Computed values

Within DFT (r2SCAN), SrRhO3 (space group Pnma) is found to have an average Bader charge of Sr of 1.63 e, an average Bader charge of Rh of 1.59 e and an average Bader charge of O of -1.07 e.
MgCoSi2O6 (space group C2/c) was studied in r2SCAN+U, where its average Bader charge of Mg equals 1.78 e, its average Bader charge of Co equals 1.44 e, its average Bader charge of Si equals 3.31 e and its average Bader charge of O equals -1.64 e.
In4SnTe5 (space group I4/mmm) was studied in r2SCAN+rVV10, where its average Bader charge of In equals 0.67 e, its average Bader charge of Sn equals 0.67 e and its average Bader charge of Te equals -0.67 e.
LaSn2Se4 (space group Cmcm) was studied in r2SCAN+rVV10, where its average Bader charge of La equals 1.82 e, its average Bader charge of Sn equals 1.06 e and its average Bader charge of Se equals -0.99 e.